{"formula": "ScGa₃Al₂N₆", "sg": "P4̄m2", "case": "Zn(Ga) center (site 1 of 2), substituted fraction x = 1/12", "xc": "HSE06 hybrid DFT", "remark": "doubtful", "calculated largest energy gap near the Fermi level [eV]": 2.804, "M_tot per cell [Bohr magnetons]": 1}